First-principles data

With DFT-r2SCAN, we obtain for a (110)-cut slab of RuNiAl₂ (approximately 10 Å thick) a mean density of states in a window of roughly ±0.2 eV centred on E_F of 0.494 states/eV per atom. Calculations on a (010)-oriented monoclinic HfTiSi₂ surface in #11 (3.7 Å thick film) with DFT-PBEsol yield a mean density of states in a window of roughly ±0.2 eV centred on E_F of 0.717 states/eV per atom. With PBE+D3, we obtain for a (112̄0)-oriented rhombohedral ZnAl surface in #166 (7.2 Å thick film) (remark: doubtful: the k-mesh, or the interpolation on it, may be too coarse) a mean density of states in a window of roughly ±0.2 eV centred on E_F of 0.411 states/eV per atom. With r2SCAN+SOC, we obtain for a (100)-oriented orthorhombic HfVB₂ surface in #31 (9.2 Å thick film) a mean density of states in a window of roughly ±0.2 eV centred on E_F of 0.519 states/eV per atom.